formula	system	theory	remark	⁶³Cu NQCC (eQV_zz/h) [MHz]	EFG asymmetry (V_xx − V_yy)/V_zz
monoclinic hafnium oxide	defect pair of an interstitial Cu atom and an Al-for-Hf substitution, charge +1, spin 1/2, about C1 symmetry, nucleus: Cu with 5 O at 1.90 to 2.30 Å, 1 Al at 2.49 Å and 1 Hf at 2.69 Å, part of the defect and with the most spin	HSE06	not checked against measurements	52.5	0.10